First-principles data

| Crystal | Symmetry | Theory | Remark | Result |
|---|---|---|---|---|
| Ba$_2$CuAuN | P4/mmm, tetragonal | r2SCAN+rVV10 | - | cell volume per atom 23.9 A^3/atom |
| La$_3$PtNTe | P2$_1$/m, monoclinic | r2SCAN+rVV10 | metallic, and in good metals electrons carry most of the heat | K/μ 2.20; longitudinal sound velocity v$_L$ 3.20 km/s; transverse elastic wave velocity v$_t$ 1.70 km/s; average sound velocity 1.90 km/s; Debye temperature θ$_D$ 181 K; minimum lattice thermal conductivity κ$_{min}$ 0.38 W/(m K) |
| La4Ag2N | I4/mmm | DFT (r2SCAN) | - | density of states at the Fermi level 0.94 per eV per atom |
| YbU(PO4)2 | C2 | r2SCAN+U | - | Drude plasma frequency 0.09 eV; v$_F$,rms 0.05 ×10⁵ m/s; ρ·λ 366 ×10⁻¹⁶ Ω m²; lowest free-carrier plasma energy 0.06 eV; maximum Drude plasma frequency 0.11 eV; product of bulk resistivity and mean free path (ρ$_{0λ}$) along the optimal axis 216 ×10⁻¹⁶ Ω m² |
| RbTlCdF4 | I4mm | r2SCAN shifted to the HSE06 gap | - | refractive index extrapolated to infinite wavelength 1.65; ε$_{inf}$ 2.71; refractive index n (λ = 589 nm) 1.67; long-wavelength refractive-index anisotropy 0.010; optical anisotropy Δn (589 nm) 0.009; Abbe no. 37 |
| KErTe2 | R-3m | r2SCAN+rVV10 shifted to the HSE06 gap | 4f levels left out | computed absorption threshold measured from the band-gap energy 1.13 eV; energy at which direct absorption first reaches 10 per micrometre 3.11 eV; direct contribution to the absorption coefficient at 589 nm 0.00 per μm; ideal solar cell efficiency for a 0.5 μm thick absorber with direct absorption only 2.1 % |
| Nb$_4$CuSi | P4/mcc, tetragonal | DFT (r2SCAN) | - | imaginary part of the dielectric constant due to interband transitions at 0.5 eV 80; imaginary part of the dielectric constant due to interband transitions at 0.75 eV 54; imaginary part of the dielectric constant due to interband transitions at 1 eV 46; imaginary part of the dielectric constant due to interband transitions at 1.25 eV 36; imaginary part of the dielectric constant due to interband transitions at 1.5 eV 32; imaginary part of the dielectric constant due to interband transitions at 2 eV 32 |
| La2Ir3AuGa4 | P-4m2 | DFT (r2SCAN) | - | Re(ε) at 633 nm -2.2; optical dielectric constant (imaginary part, 633 nm) 16 |
| Ta$_3$Te$_2$Se$_4$ | P3m1, trigonal | r2SCAN+rVV10 | - | density 8.30 g cm⁻³ |
| Zr$_3$NiO | Cmcm, orthorhombic | DFT (r2SCAN) | - | E$_f$ -1.40 eV atom⁻¹ |
| C$_{15}$H$_{19}$NO$_3$S | P$\bar{1}$, triclinic | r2SCAN + SOC | - | band gap E$_g$ including spin-orbit coupling (r2SCAN) 3.82 eV |
| NbPt$_6$Al | P4/mmm, tetragonal | DFT (r2SCAN) | - | imaginary part of the dielectric constant due to interband transitions at 3 eV 26; imaginary part of the dielectric constant due to interband transitions at 5 eV 7.6 |
| SrSnTeO$_6$ | P$\bar{3}$1c, trigonal | DFT (r2SCAN) | - | 5p-projected electron count per Te site in the occupied bands 1.2; mean energy of the filled tellurium 5p states measured from the valence band edge -4.67 eV; 2p-projected electron count per O site in the occupied bands 5.1; mean energy of the filled oxygen 2p states measured from the valence band edge -1.84 eV |
| MgHf$_2$Zr | P4mm, tetragonal | DFT (r2SCAN) | - | Zr quadrupolar coupling magnitude 2.39 MHz; maximum zirconium nuclear quadrupole resonance (NQR) frequency 0.717 MHz |
| Cs<sub>3</sub>La<sub>3</sub>S<sub>8</sub>U | R-3m, #166 | r2SCAN+rVV10 shifted to the HSE06 gap | - | computed absorption threshold measured from the band-gap energy 0.04 eV; energy at which direct absorption first reaches 10 per micrometre 4.73 eV; direct contribution to the absorption coefficient at 589 nm 0.00 per μm; ideal solar cell efficiency for a 0.5 μm thick absorber with direct absorption only 7.9 % |
| C9H19NO7 | P1 | r2SCAN+rVV10 | - | electron eff. mass (11° off the (100) normal) 6.7 m_0; electron effective mass m$_e$* along the b direction 21 m_0 |
| Sc$_2$AgGa$_9$ | P4/mmm, tetragonal | DFT (r2SCAN) | - | mean Bader atomic volume of scandium 11.4 Å3; mean Bader atomic volume of silver 17.9 Å3; mean Bader atomic volume of gallium 18.3 Å3 |
| YNi$_7$O$_{12}$ | Im$\bar{3}$, cubic | r2SCAN+U | - | net spin moment 0.35 μB per atom |
| NaVCl$_4$ | C2/c, monoclinic | hybrid DFT (HSE06) | - | largest magnitude of the magnetisation integrated over one V-centred atomic sphere 1.74 μ_B |
| C$_7$H$_6$ClNS | P$\bar{1}$, triclinic | r2SCAN+rVV10 | - | elastic tensor component C$_{11}$ 16.2 GPa; elastic tensor component C$_{12}$ 6.9 GPa; elastic tensor component C$_{13}$ 7.7 GPa; elastic tensor component C$_{22}$ 25.6 GPa; elastic tensor component C$_{23}$ 5.9 GPa; elastic tensor component C$_{33}$ 42.7 GPa |
| C12H10N2O | Pc | r2SCAN+rVV10 | - | elastic tensor component C$_{44}$ 14.8 GPa; elastic tensor component C$_{55}$ 6.3 GPa; elastic tensor component C$_{66}$ 8.8 GPa; elastic tensor component C$_{15}$ 3.8 GPa; elastic tensor component C$_{25}$ -2.2 GPa; elastic tensor component C$_{35}$ 0.0 GPa |
| CuHf$_2$F$_{11}$ | C2/c, monoclinic | DFT (r2SCAN) | - | net spin moment 0.14 μB per atom |
| SrAsP2 | C2/m | DFT (r2SCAN) | - | cell volume per atom 23.4 A^3/atom |
| Ni$_2$Zn | P2/m, monoclinic | DFT (r2SCAN) | - | PDOS(E$_F$) of nickel 3d orbitals per eV per atom of Ni 0.95; PDOS(E$_F$) of zinc 3d orbitals per eV per atom of Zn 0.012 |